DFT results

r²SCAN ΔSCF on r²SCAN+rVV10 geometries run on bare NiSi(010), in the setting Pnma, whose b is the shortest axis, surface Ni atom (bonded to 4 Si, and to Mg of the adsorbate; level with the adsorbate-free surface's top heavy atom) beside reacted MgCp2 (split into C5H5Mg (on Ni) and C5H5 (on Ni and Si)), coverage 0.89 per nm² (remark: its lab check passed, but had no case like this; the thin slab distorts; the surface is metastable, as it has a lower form; other products may be lower) finished: Ni 2p3/2 core-level shift with respect to the substrate line = -0.65 eV, initial-state contribution to the Ni 2p3/2 core-level shift relative to the substrate peak = -0.73 eV, relaxation contribution to the Ni 2p3/2 chemical shift with respect to the substrate peak = 0.08 eV
r²SCAN ΔSCF on r²SCAN+rVV10 geometries run on dimerized Si(100) (2×1) with a monolayer of H, one on each dimer atom, Ni atom (in C10H10Ni; bonded to 8 C) of reacted NiCp2 (inserted into a surface Si-Si bond), adsorbate coverage of 0.85 per nm² (remark: not checked against measurements; other products may be lower; less sure for a transition metal in a compound) finished: ΔBE(Ni 2p3/2) vs. gas-phase Ni(CO)₄ (reference Ni bonded to 4 C) = -3.55 eV, Ni 2p3/2 CLS in the initial-state approximation, relative to Ni bonded to 4 C in an isolated Ni(CO)₄ molecule = -2.24 eV, final-state term of ΔBE(Ni 2p3/2) vs. gas-phase Ni(CO)₄ (reference Ni bonded to 4 C) = -1.31 eV